At the DFT (r2SCAN) level, tetragonal FeON in #139 shows an elastic tensor component C11 of 254 GPa, an elastic tensor component C12 of 59.4 GPa, an elastic tensor component C13 of 111 GPa, an elastic tensor component C33 of 397 GPa, an elastic tensor component C44 of 35.5 GPa and an elastic tensor component C66 of 50.8 GPa.